Calculated properties

Q: What does PBEsol ΔSCF on r2SCAN+rVV10 geometries give for an O atom (bonded to N of the surface) of reacted O2 (split into O (on N) and O (on Si)) on amorphous Si2N2O surface bearing 1.7 NH2, 3.4 OH and 3.4 NH nm⁻² (adsorption density 0.85 nm⁻²) (remark: not checked against measurements; one small patch, and a learned potential made the glass; the surface is metastable, as it has a lower form; other products may be lower; less sure, as electrons probably drifted into a level that the hole pulls down)?
A: The EB(O 1s) − EB(O 1s of O bonded to 2 H in gas-phase H2O) is -2.03 eV.

Q: What does HSE06 ΔSCF on r2SCAN geometries give for an O atom (neighbours Zn at 1.99 Å (which has 4 O), Zn at 2.02 Å (4 O), Zn at 2.02 Å (4 O), In at 2.21 Å (5 O); 2.44 Å from the defect) at an O vacancy (charge +2; the missing O was bonded to 2 In and 2 Zn; nearest metals Zn at 2.0 Å, In at 2.4 Å, Zn at 2.6 Å, In at 2.9 Å and Zn at 3.3 Å) in amorphous In-Zn oxide (In:Zn = 1:5) (remark: not checked against measurements; a learned potential made the glass; without the cell's charged background, about 0.2 eV higher per unit of positive charge)?
A: The O 1s BE shift vs. mean O BE of the defect-free film is 0.25 eV.

Task: estimate the r2SCAN ΔSCF on r2SCAN+rVV10 geometries result for an O atom (in CHO2; bonded to C, and to Hf of the surface) of reacted HCOOH (split into CHO2 (on Hf) and H (on O)) on hydroxylated monoclinic HfO2(001), with 7.6 bridging OH per nm² (coverage 0.95 per nm²) (remark: not checked against measurements; other products may be lower).
Answer: O 1s XPS chemical shift referenced to the O atom bonded to C in the free HCOOH molecule -1.81 eV, ΔBE_initial(O 1s) vs. O bonded to C in HCOOH(g) 0.14 eV and screening contribution to the O 1s binding energy shift with respect to O bound to C in gaseous HCOOH -1.95 eV

Task: estimate the PBEsol ΔSCF on HSE06 geometries result for an O atom (bonded to 3 Zr at 2.07 to 2.24 Å; 2.3 Å from the defect's centre; 4.7 Å into the amorphous ZrO2 from the other interface) at an O vacancy (charge +2; 5.5 Å into the amorphous ZrO2 from the interface) in a stack of amorphous ZrO2 on amorphous Al2O3 (remark: atoms' shifts narrowly missed their lab check; one small model of the interface; includes a wider rearrangement of the stack).
Answer: core-level shift (CLS) of O 1s from its mean binding energy inside the pristine (defect-free) amorphous ZrO2 0.36 eV, O 1s ΔBE (initial-state part, ref. mean BE inside a-ZrO2 without the defect) 0.40 eV and screening contribution to the O 1s binding-energy shift with respect to the average inside the a-ZrO2 without the defect -0.04 eV

Q: What does LAK ΔSCF on r2SCAN geometries give for the O atom (of those within 4 Å) whose 1s level changes most at an O vacancy holding one H (charge +1) in amorphous InGaZnO_x (In/Ga/Zn molar ratio 2/1/2) (remark: not checked against measurements; a learned potential made the glass; without the cell's charged background, about 0.2 eV higher per unit of positive charge; some sites include a lasting rearrangement of the glass)?
A: The average O 1s chemical shift from the mean oxygen binding energy in the defect-free film (21 sites) is 0.12 eV, the O 1s BE shift vs. the defect-free film's O mean (lowest of 21 sites) is -0.46 eV and the O 1s core-level binding energy shift relative to the O average in the defect-free film (maximum over 21 sites) is 0.87 eV.

Q: What does r2SCAN ΔSCF give for an O atom (neighbours Ga at 1.77 Å (which has 4 O), Zn at 1.97 Å (3 O), Zn at 2.01 Å (5 O); 2.84 Å from the defect) at interstitial H (charge -1; as H on metal; nearest metals Zn at 1.7 Å, Zn at 1.7 Å, Zn at 3.2 Å, Ga at 3.3 Å and Ga at 3.3 Å) in a-GaZnO (Ga:Zn = 1:1) (remark: not checked against measurements; a learned potential made the glass; usually not the lowest form at this charge; without the cell's charged background, about 0.2 eV higher per unit of positive charge)?
A: The O 1s BE shift vs. mean O BE of the defect-free film is -1.37 eV.

Task: estimate the RPBE ΔSCF on r2SCAN+rVV10 geometries result for an O atom (bonded to C and Hf, and to Ru of the surface; one of 3 alike) of intact adsorbed Hf(OEt)4 on pristine Ru(0001) (adsorption density 0.63 nm⁻²) (remark: not checked against measurements).
Answer: core-level O 1s binding-energy shift (relative to O bonded to C and Hf in gaseous Hf(OEt)4, a mean over 4 such atoms, after adding the adsorbate-free surface's work function) -0.65 eV

Q: What does LAK ΔSCF on r2SCAN geometries give for an O atom (neighbours Ga at 1.82 Å (which has 4 O), In at 2.11 Å (6 O), In at 2.30 Å (5 O); 3.31 Å from the defect) at an O vacancy holding one H (charge +1; as H on metal; the missing O was bonded to 4 In; nearest metals In at 2.0 Å, In at 2.0 Å, In at 2.3 Å, In at 3.6 Å and In at 3.6 Å) in amorphous In-Ga-Zn oxide (In:Ga:Zn = 5:1:3) (remark: not checked against measurements; a learned potential made the glass; without the cell's charged background, about 0.2 eV higher per unit of positive charge)?
A: The O 1s BE shift vs. mean O BE of the defect-free film is -0.41 eV.

Q: What does LAK ΔSCF on r2SCAN geometries give for an O atom (neighbours Zn at 1.99 Å (which has 4 O), Zn at 2.02 Å (3 O), In at 2.08 Å (4 O), Zn at 2.20 Å (4 O); 2.52 Å from the defect) at an O vacancy holding one H (charge +1; as H on metal; the missing O was bonded to 1 In and 3 Zn; nearest metals Zn at 1.7 Å, In at 1.9 Å, Zn at 2.2 Å, Zn at 2.7 Å and In at 3.3 Å) in amorphous In-Zn oxide (In:Zn = 1:2) (remark: not checked against measurements; a learned potential made the glass; without the cell's charged background, about 0.2 eV higher per unit of positive charge)?
A: The O 1s BE shift vs. mean O BE of the defect-free film is 0.34 eV.

Task: estimate the PBEsol ΔSCF on HSE06 geometries result for an O atom (bonded to 1 Si at 1.59 Å and 1 Hf at 1.98 Å with an angle of 144°; 4.5 Å from the defect's centre; 1.3 Å into the amorphous SiO2 from the interface) at an O vacancy (charge 0; 0.6 Å into the amorphous SiO2 from the interface) in a stack of monoclinic HfO2(001) on amorphous SiO2 (remark: atoms' shifts narrowly missed their lab check; one small model of the interface; includes this model's interface dipole).
Answer: O 1s XPS chemical shift from the mean line inside the monoclinic HfO2 layer of the defect-free stack -0.07 eV, frozen-orbital (initial-state) contribution to the O 1s BE shift relative to the mean line of the defect-free monoclinic HfO2 interior -0.90 eV and final-state relaxation contribution to the O 1s BE shift relative to the average for atoms inside pristine monoclinic HfO2 0.83 eV

Task: estimate the r2SCAN ΔSCF on HSE06 geometries result for an O atom (bonded to 2 Ga at 1.90 to 1.94 Å, 1 In at 2.17 Å and 1 Zn at 2.28 Å; 2.9 Å from the defect's centre; 1.7 Å into the amorphous InGaZnO4 from the interface) at an O vacancy with added N (charge -1; 2.2 Å into the amorphous InGaZnO4 from the interface) in a stack of SiO2 on InGaZnO4 (both amorphous, model 2) (remark: atoms' shifts narrowly missed their lab check; one small model of the interface; includes a wider rearrangement of the stack).
Answer: core-level shift (CLS) of O 1s from its mean binding energy inside the pristine (defect-free) amorphous InGaZnO4 -0.20 eV

Task: estimate the r2SCAN ΔSCF on r2SCAN+rVV10 geometries result for an O atom (in a molecule with no bond to the surface; bonded to C; one of 6 alike) of intact adsorbed dicobalt hexacarbonyl tert-butylacetylene on β-Si3N4(0001) (6.0 NH2/nm², 6.0 NH/nm²) (adsorption density 0.67 nm⁻²) (remark: not checked against measurements; less sure, as electrons probably drifted into a level that the hole pulls down).
Answer: core-level O 1s binding-energy shift (relative to O bonded to C in gaseous CCTBA) -1.01 eV and final-state (screening) part of the O 1s shift (relative to O bonded to C in gaseous CCTBA) -0.79 eV